a Si DB with three C nearest neighbours near the interface of SiO2/4H-SiC, polar faces (0.8 Å into the 4H-SiC from interface 1, the Si face, (0001), of 4H-SiC against SiO2, total charge +1, reaction: Si-F → bare Si + F in a nearby bond) was studied in HSE06 hybrid DFT (remark: one path at one site in one model; the bonds that change differ from those named; an end point may not be fully relaxed; not checked against measurements), where its energy of the transition state relative to the neutral passivated site alone and a hole at the valence edge of 4H-SiC equals 1.64 eV and its energy of the final state relative to the neutral passivated site alone and a hole at the valence edge of 4H-SiC equals -0.31 eV.